* amorphous InGaZnO4 with 6.9 OH groups/nm², surface Ga atom (bonded to 4 O; 4.7 Å below the adsorbate-free surface's top heavy atom) beside the adsorbed product of the step O-Mg(C5H5)* + H2O → O-Mg(OH)* + CpH (earlier: MgCp2 binds at O-H and loses Cp as CpH), surface coverage 0.86 nm⁻²: HSE06 ΔSCF on r2SCAN+rVV10 geometries (remark: its lab check passed, but had no case like this; one small patch, and a learned potential made the glass; the surface is metastable, as it has a lower form; the product may have lower forms) Ga 2p3/2 chemical shift referenced to the substrate's own Ga 2p3/2 line -0.21 eV